First-principles data

Co2Pt (space group Cmcm), -3.6% uniaxial strain along [100] / PBEsol / longest distance from Co to its first shell of neighbours: 2.659 Å / mean transverse strain: 1.318 %
Al<sub>2</sub>GaP<sub>2</sub>As (space group I4mm, #107) / rMS-RPBEl / density of states within about 0.2 eV of the Fermi level: 0.396 states/eV per atom